Simulation summary

When gaseous WO2(NEtMe)2 (name: bis(ethylmethylamido)dioxotungsten) is calculated with G0W0@ωB97X-D3(BJ)//ωB97X-D3(BJ) (remark: not checked against measurements), the negative of the energy of occupied level 13 relative to vacuum, counted from the highest, degenerate levels grouped is 14.3 eV, the negative of the energy of occupied level 14 relative to vacuum, counted from the highest, degenerate levels grouped is 14.5 eV, the negative of the energy of occupied level 15 relative to vacuum, counted from the highest, degenerate levels grouped is 15.3 eV, the negative of the energy of occupied level 16 relative to vacuum, counted from the highest, degenerate levels grouped is 16.2 eV, the negative of the energy of occupied level 17 relative to vacuum, counted from the highest, degenerate levels grouped is 16.7 eV and the negative of the energy of occupied level 18 relative to vacuum, counted from the highest, degenerate levels grouped is 19.8 eV.
We ran HISS on W on Hf's site next to a vacancy of O in monoclinic HfO2 (P21/c) (on the O site with 3 Hf neighbours at a mean 2.08 Å, net spin 2 μB at charge -2 and 1 μB at charge -3) (remark: the spin is unsure; the host also self-traps holes; such values missed their lab check) and found that its vertical emission energy for radiative capture of a hole by the defect in charge state -3 is 4.98 eV.
We ran optB88-vdW//rev-vdW-DF2 on the elementary step *N2H4 → *NH2NH + *H on Ru(0001) in the presence of 1.9 adsorbed MeCp per nm² (1.59 nm² surface supercell) (remark: the same calculation in rev-vdW-DF2 missed its lab check on clean surfaces' barriers) and found that its Ea from the adsorbed reactant is 0.74 eV and its reverse reaction barrier with respect to separately adsorbed products is 1.60 eV.
We ran optB88-vdW on rev-vdW-DF2 geometries on an ordered monolayer of the phosphonic acid C7H9O3P (R-PO(OH)2 → RPO3H* + ½ H2, R = benzyl) on bare (111)-oriented nickel surface (4.81 molecules/nm², 2 per cell) (remark: not checked against measurements; noisy by about 0.05 eV) and found that its work function of the bare surface is 5.39 eV.
When the reaction AlH2(Me-amd)* → AlH(Me-amd)* + H* on Al/Cu-terminated θ-CuAl2(101) (Me-amd: N,N'-dimethylacetamidinate) is calculated with harmonic transition-state theory on RPBE//rev-vdW-DF2 (remark: no saddle, as the path falls straight to the products), the log10 kf(200 °C) in s⁻¹ is 13.0, the log10 kf(300 °C) in s⁻¹ is 13.1, the log10 kf(400 °C) in s⁻¹ is 13.1, the base-10 logarithm of the per-site reverse rate constant in s⁻¹ at 300 °C and unit coverages is 8.5 and the log10 of the reaction probability per gas-surface collision at 300 °C is -5.2.
When a random O atom in amorphous In-Ga oxide (In:Ga = 2:1) (defect-free) is calculated with r2SCAN with a full core hole (remark: such values missed their lab check; a learned potential made the glass), the O K-edge onset (σ = 0.25 Mb, 1 eV broadening, calibrated to expt. ZnO peak, avg. of 64 sites) is 531.93 eV, the photon energy at which the O K-edge absorption cross-section rises to 0.25 Mb (lowest of 64 sites, 1 eV broadening, calibrated on the experimental ZnO peak) is 530.50 eV, the onset energy E_onset of the O K absorption edge at 0.25 Mb (largest of 64 site values, 1 eV broadening, calibrated against the measured ZnO peak) is 532.93 eV, the 1σ dispersion in the onset position of the oxygen K absorption edge over 64 sites is 0.49 eV, the mean E_onset at the O K edge (10 sites bonded to 2 In + 1 Ga, threshold 0.25 Mb, broadening 1 eV, calibrated to expt. ZnO peak) is 531.78 eV and the mean E_onset at the O K edge (10 sites bonded to 2 In + 2 Ga, threshold 0.25 Mb, broadening 1 eV, calibrated to expt. ZnO peak) is 532.45 eV.
When He diffusing interstitially in zirconium(III) nitride (ZrN) (Fm-3m) (at the top of the highest barrier on the 3D diffusion pathway, 2 Zr and 2 N neighboring He) is calculated with r2SCAN (remark: rough, from a coarse k-mesh), the relaxation volume is 7.8 Å³.
We ran ωB97M-V//ωB97X-D3(BJ) on an intermediate of the gas-phase ligand exchange Ir(cod)Cp + AlCl3 → Ir(cod)Cl + AlCpCl2 (singlet, with both the old and the new bonds; cod: 1,5-cyclooctadiene) (remark: not checked against measurements) and found that its H − H(separated reactants) at 298 K is -22.9 kJ mol⁻¹.
When the reaction Si-C + H2S → Si-SH + H-C of one molecule with one Si-C bond in hydrogenated amorphous SiC with 42 atomic percent hydrogen (simulated as Si40C44H60) (a single bond of length 1.9 Å selected for low TS energy, target Si bound to 4 C, departing C bound to 4 Si at 86°, 121° and 122° from the bond) is calculated with PBE0-D3(BJ) on r2SCAN+rVV10 geometries (remark: not checked against measurements; the glass is a bond-switching model), the insertion energy of the intact molecule from the gas phase to a site beside the bond in the empty glass is 0.16 eV.
When an O atom (bonded to 4 Zn; 2.55 Å from the defect) at an O vacancy holding one H (charge -1; as H on metal; the missing O was bonded to 2 Ga and 2 Zn; nearest metals Ga at 1.1 Å, Ga at 1.7 Å, Zn at 2.3 Å, Zn at 2.4 Å and Zn at 3.5 Å) in amorphous Ga-Zn oxide (Ga:Zn = 1:1) is calculated with r2SCAN (remark: not checked against measurements; a learned potential made the glass; metals trap two of the electrons; without the cell's charged background, about 0.2 eV higher per unit of positive charge; with the core hole its sign may differ), the ΔEB(O 1s, initial state) with respect to the pristine-film O average is -0.30 eV and the initial-state contribution to the O 1s binding energy shift, referenced to the same atom with no defect present is -0.05 eV.
When the gas-phase ZrCl4 + GeH4 ligand-exchange product complex before dissociation into ZrHCl3 and GeH3Cl (spin singlet) is calculated with ωB97X-D3(BJ), the r_Ge–Cl (bond formed during the reaction) is 2.21 Å and the Ge–Cl Mayer BO (bond made in the reaction) is 0.82.
When an As3≡Ga• dangling bond near the Al2O3/In0.5Ga0.5As(110) interface (1.2 Å into the In0.5Ga0.5As from interface 1, the upper (110) face of In0.5Ga0.5As against Al2O3, total charge +1, reaction: Ga-H + H in a bond of the channel → bare Ga + H2) is calculated with HISS (remark: one path at one site in one model; the bonds that change differ from those named; the reactants have a lower arrangement; not checked against measurements), the forward reaction barrier is 0.89 eV and the ΔE_rxn is -0.48 eV.
We ran r2SCAN+rVV10 on the etch reaction CuCl2(s) + 2 HNMe2(g) → Cu(NMe2)2(g) + 2 HCl(g) of bulk CuCl2 (C2/m) and found that its energy change of the overall reaction per etched atom is 3.05 eV.
When randomly placed Si atoms on Al sites in IrAl (Pm-3m) (6.1 per 100 lattice sites, or 12% of the Al sites) is calculated with PBEsol (remark: a cell changed shape, which a film might not allow), the density of states at the Fermi level is 0.29 states/(eV atom).
We ran optB86b-vdW on r2SCAN geometries on a Zn_Ta center in ditantalum carbide (Ta2C) (P-3m1) (rich limits from the elemental reference phases or the onset of spontaneous vacancy formation, neglecting secondary compound phases) (remark: not checked against measurements) and found that its dissolution energy of Zn from bulk Zn (Ta-rich) is 3.01 eV and its dissolution energy of Zn from bulk Zn (C-rich) is 2.02 eV.
When gaseous ZrF3(OH) (name: trifluoro(hydroxo)zirconium) is calculated with G0W0@ωB97X-D3(BJ)//ωB97X-D3(BJ) (remark: not checked against measurements), the negative of the energy of occupied level 7 relative to vacuum, counted from the highest, degenerate levels grouped is 35.4 eV, the negative of the energy of occupied level 8 relative to vacuum, counted from the highest, degenerate levels grouped is 39.8 eV and the negative of the energy of occupied level 9 relative to vacuum, counted from the highest, degenerate levels grouped is 40.3 eV.
We ran r2SCAN ΔSCF on r2SCAN+rVV10 geometries on a C atom (bonded to 2 C and F, and to W of the surface; one of 2 alike) of intact adsorbed hexafluorobutadiene on bare W(110) (coverage 0.88 per nm²) (remark: its lab check passed, but had no case like this; at best metastable, as a reacted form is lower) and found that its C 1s BE (vs. EF, one-point calibration to experiment) is 285.89 eV.
We ran r2SCAN on zinc diffusing along a symmetric Σ3 (112)[1-10] tilt boundary in FCC rhodium (remark: this method missed its lab check) and found that its Em(Zn_Rh–V_Rh) along [1-10] is 0.98 eV, its Em(Zn_Rh–V_Rh) along [11-1] is 0.99 eV and its zinc interstitial or interstitialcy migration barrier in the [1-10] direction is 0.94 eV.
When an ordered monolayer of the phosphonic acid C10H6F17O3P (R-PO(OH)2 → RPO3H* + H*, R = 1H,1H,2H,2H-perfluorodecyl, H* on a surface anion) on clean monoclinic ZrO2(001) (3.73 molecules/nm², 1 per cell) is calculated with r2SCAN+rVV10 on rev-vdW-DF2 geometries (remark: not checked against measurements; the surface may rebuild to a lower form), the energy change per molecule on reaction of the gas with the uncoated surface (negative if energy is released) is -4.47 eV.
When the gas-phase dissociative electron attachment e⁻ + Nb(O)H(OiPr)2 → NbH(OiPr)2 + O⁻ is calculated with B2GP-PLYP-D3(BJ)//ωB97X-D3(BJ) (remark: not checked against measurements), the 0 K thermochemical threshold energy is 6.47 eV.
We ran optB88-vdW//rev-vdW-DF2 on layer of P adatoms on the Al-terminated (10-11) surface of Ni2Al3 (1.21 nm² surface supercell) (remark: not checked against measurements) and found that its mean formation energy per adsorbate at 10.8 per nm², against PH3(g) and H2(g) is -0.79 eV, its mean formation energy per adsorbate at 12.4 per nm², against PH3(g) and H2(g) is -0.67 eV and its mean formation energy per adsorbate at 13.2 per nm², against PH3(g) and H2(g) is -0.62 eV.
We ran r2SCAN+rVV10 on rev-vdW-DF2 geometries on an ordered monolayer of the carboxylic acid C13H26O2 (R-COOH → RCOO* + ½ H2, R = dodecyl) on bare (0001)-oriented rhenium surface (remark: this kind of calculation missed its lab check) and found that its molecular areal density of lowest energy per molecule (candidates 3.81, 4.36 and 5.08) is 3.81 molecules/nm².
We ran G0W0@ωB97X-D3(BJ)//ωB97X-D3(BJ) on gaseous AlOI (name: iodooxoaluminium) (remark: not checked against measurements) and found that its negative of the energy of occupied level 2 relative to vacuum, counted from the highest, degenerate levels grouped is 11.0 eV, its negative of the energy of occupied level 3 relative to vacuum, counted from the highest, degenerate levels grouped is 11.6 eV, its negative of the energy of occupied level 4 relative to vacuum, counted from the highest, degenerate levels grouped is 14.0 eV, its negative of the energy of occupied level 5 relative to vacuum, counted from the highest, degenerate levels grouped is 22.6 eV and its negative of the energy of occupied level 6 relative to vacuum, counted from the highest, degenerate levels grouped is 26.5 eV.
We ran PBEsol on HSE06 geometries on an Ag_Ti center in rutile titanium(IV) oxide (charge -2, spin 1/2, about C2h symmetry, nucleus: O with 2 Ti at 1.85 Å and 1 Ag at 2.12 Å, 2.12 Å from the atom with the most spin, mean of 2 alike) and found that its isotropic part of the ¹⁷O hyperfine tensor is -27.4 MHz, its A_dip(¹⁷O) (A∥ = A_iso + 2A_dip) is -5.85 MHz, its CQ(¹⁷O) is -2.77 MHz and its Voronoi spin population of the atom is 0.039 electrons.
We ran transition-state theory on r2SCAN+rVV10 on the ligand transfer O* + Hacac → O-H* + acac*, which hands acac to a top Sc atom (originally bonded to 5 O) on bare bixbyite-type Sc2O3(111) (surface unit cell of 1.67 nm²) (remark: not checked against measurements; a lower path may exist) and found that its log10(k/s⁻¹) from the adsorbed state at 150 °C is 11.8, its log10(k/s⁻¹) from the adsorbed state at 250 °C is 12.0 and its log10(k/s⁻¹) from the adsorbed state at 350 °C is 12.2.
When the third intermediate in the aqueous cleavage of the Si-N bond of Si(NH2)F2-NHSiH3 (a cluster model of silicon nitride) by two HF (3 further explicit waters, etchant at 1 mol/L, its parts already together, associative path; at this point: adduct) is calculated with ωB97M-V/SMD//B3LYP-D4, the Wiberg bond index of the Si–N bond to the leaving group is 0.48, the IAO charge on the central Si atom is 1.95 e and the q_IAO(leaving N) is -0.94 e.
We ran RPBE//rev-vdW-DF2 on the reaction Al(CH3)3* + MoF6* → Al(CH3)3F* + MoF5* on Mo(111) (remark: this method puts whole depositions too far uphill) and found that its reaction energy at infinite separation of the adsorbed species is -0.71 eV.
When the reaction MoH2Cp2* → MoHCp2* + H* on Si-terminated tetragonal MoSi2(112) precovered with 3.6 N(CH3)2 per nm² (1.65 nm² surface supercell) is calculated with harmonic transition-state theory on RPBE//rev-vdW-DF2 (remark: may be too fast, as any rise to the separated fragments isn't counted; the reactant is unbound in this method, so this means little), the log10 kf(200 °C) in s⁻¹ is 1.8, the log10 kf(300 °C) in s⁻¹ is 3.8 and the log10 kf(400 °C) in s⁻¹ is 5.1.
When an interstitial O atom close to the interface between Al2O3 and 4H-SiC(0001) (d = 5.0 Å into 4H-SiC, interface 2, 4H-SiC (000-1) (C face)/Al2O3, q = +2: bonded to 1 C + 2 Si, q = -2: bonded to 3 Si) is calculated with r2SCAN (remark: one site in one model; shallow levels aren't counted; involves a charge that breaks a bond of the interface's own), the stable charge state at the VBM of 4H-SiC is 0.00 e and the q(EF = EC), 4H-SiC is -1 e.
We ran HSE06 ΔSCF on an N atom (bonded to 4 Si at 1.82 to 2.02 Å; 4.6 Å from the defect's centre; 5.5 Å into the amorphous Si3N4 from the interface at the N face (000-1) of GaN) at an N vacancy (charge +3; 5.1 Å into the amorphous Si3N4 from the interface at the Ga face (0001) of GaN) in a stack of GaN/Si3N4 heterostructure formed on the polar surfaces of GaN (remark: atoms' shifts narrowly missed their lab check; one small model of the interface; includes a wider rearrangement of the stack; a lower structure may be missing; includes this model's interface dipole) and found that its ΔEB(N 1s) with respect to the mean EB inside the GaN without the defect is 2.12 eV.
When Ca-doped polar orthorhombic Hf0.5Zr0.5O2 (Pca2₁) with Ca on 6.25% of cation sites and charge-compensating vacancies on 3.12% of O sites ((111) film, +2% biaxial strain, one Hf15Zr15Ca2O62 SQS, lowest-barrier unconstrained switching path found, 32 f.u.) is calculated with r2SCAN+rVV10, the average volume per cation in the transition-state structure is 34.32 Å³ and the calculated energy gap (at the transition state) is 3.98 eV.
We ran r2SCAN ΔSCF on r2SCAN+rVV10 geometries on a Si atom (in C4H13N2Si; bonded to H and 2 N, and to O of the surface) of the adsorbed product of the step O-H* + SiH(NMe2)3 → O-SiH(NMe2)2* + HNMe2 on chlorinated α-phase Al2O3(0001) bearing 5.1 terminal chlorine (Cl) and 5.1 bridging OH groups per nm² (θ = 0.73 nm⁻²) (remark: not checked against measurements; the product may have lower forms) and found that its Si 2p3/2 core-level shift with respect to Si with H and 3 N neighbors in free SiH(NMe2)3 is 2.54 eV, its initial-state part of the Si 2p3/2 shift (relative to Si bonded to H and 3 N in gaseous SiH(NMe2)3) is 3.45 eV and its final-state (screening) part of the Si 2p3/2 shift (relative to Si bonded to H and 3 N in gaseous SiH(NMe2)3) is -0.91 eV.